YSi₂ (112̄0) (P6/mmm) with a Rh (111) (Fm3̄m) overlayer by r2SCAN+rVV10 -> work of separation 4.06 J/m², shortest distance across 2.30 Å, contact potential 1.42 eV
AlInP₂ (100) (P4̄m2) [zincblende (110)] with an Ag (110) (Fm3̄m) overlayer by r2SCAN+rVV10 (remark: this method failed a lab check: work of separation) -> work of separation 1.41 J/m²
SrCaSi (001) (Pnma) with a Ta₂N (101̄0) (P3̄1m) overlayer by r2SCAN+rVV10 (remark: this method failed a lab check: work of separation) -> work of separation 2.02 J/m²
GdInO₃ (101̄0) (P6₃cm) with an AlSb (100) (F4̄3m) overlayer by r2SCAN+rVV10 -> work of separation 1.81 J/m², shortest distance across 1.75 Å, interface dipole 1.88 eV